Simulation summary

## ScPt9Sn2 (P4/mmm), neutral Pt vacancy (site 4 of 4), 24-atom cell, from the pure elements
HSE06 results
remark: doubtful: it includes the strain energy of another functional's geometry
formation energy: 1.52 eV

## Sc3Rh2In3 (P-62m), (10-10) surface, 19.2 Å film
LDA results
remark: doubtful: it includes the strain energy of another functional's geometry
γ_surf: 1.69 J/m^2